DFT results

γ-Cu3SbS3(012)
functional: r2SCAN+rVV10
γ_surf: 0.6 J/m2

monoclinic CaSc2Te4(110) (P2/m, No. 10)
functional: r²SCAN
γ_surf: 0.4 J/m2

monoclinic ordered In0.5GaAl0.5O3(110) (C2/c, No. 15)
functional: PBEsol
γ_surf: 1.0 J/m2

monoclinic Cd3Ga2Te6(100) (C2, No. 5)
functional: r²SCAN
γ_surf: 0.3 J/m2